Calculated properties

crystal; case; method; remark; ω_harm [cm^-1]
pristine Si(100) in the p(2×2) asymmetric-dimer structure; gain peak (mostly the symmetric C-H stretch of CH3 bonded to N) in the infrared difference spectrum (after less before, reacting groups only, field normal to the surface, 20 cm-1 line width) of the step Hf(NEtMe)4 → Hf(NEtMe)3* + NEtMe*, A_cell = 1.2 nm²; r²SCAN+rVV10; the product may have lower forms; 2944
a-SiO2 with 4.1 surface OH sites per nm²; "band of the Si-C stretch of CH3 bonded to Si (mixed with the motion of the slab's own bonds; one mode per cell) at the reacting site after the step O-H* + SiMe3Cl → O-SiMe3* + HCl, A_cell = 1.5 nm²"; PBEsol; "such values missed their lab check in r2SCAN+rVV10; one small patch, and a learned potential made the glass; the product may have lower forms; less sure, as it couples to atoms that were held"; 679